When Pd2CuGa (I4/mmm) is calculated with the RPA on formation and cohesion (on PBEsol's orbitals), the RPA-calculated E_form is -0.54 eV atom⁻¹ and the atomisation energy per atom within the random phase approximation (RPA) is 3.77 eV atom⁻¹.

We ran the RPA on formation and cohesion (on PBEsol's orbitals) on Y2BiSb (R-3m) and found that its RPA-calculated E_form is -1.21 eV atom⁻¹ and its atomisation energy per atom within the random phase approximation (RPA) is 4.52 eV atom⁻¹.

When CsAgH2 (Fd-3m) is calculated with the RPA on formation and cohesion (on PBEsol's orbitals), the RPA-calculated E_form is -0.07 eV atom⁻¹ and the atomisation energy per atom within the random phase approximation (RPA) is 2.08 eV atom⁻¹.

We ran the RPA on formation and cohesion (on PBEsol's orbitals) on ordered Cd0.5Zn0.5Te (I-42d) and found that its RPA-calculated E_form is -0.54 eV atom⁻¹ and its atomisation energy per atom within the random phase approximation (RPA) is 2.12 eV atom⁻¹.

When YNiAl (P-62m) is calculated with the RPA on formation and cohesion (on PBEsol's orbitals), the RPA-calculated E_form is -0.61 eV atom⁻¹.

We ran the RPA on formation and cohesion (on PBEsol's orbitals) on Pt3Pb2Se2 (R-3m) and found that its RPA-calculated E_form is -0.31 eV atom⁻¹.

We ran the RPA on formation and cohesion (on PBEsol's orbitals) on B6Se (Pmna) and found that its RPA-calculated E_form is -0.20 eV atom⁻¹ and its atomisation energy per atom within the random phase approximation (RPA) is 5.24 eV atom⁻¹.

When ZrSi (phase not stated) is measured, the formation enthalpy is -154.9 kJ/mol. When CrB-type zirconium monosilicide is calculated with the RPA on formation and cohesion (on PBEsol's orbitals) (remark: from hcp Zr), the RPA-calculated E_form is -0.95 eV atom⁻¹.